ScInC3N6 in Cm, on the lattice of YScC3N6 by DFT (PBEsol) => computed smallest direct gap 1.757 eV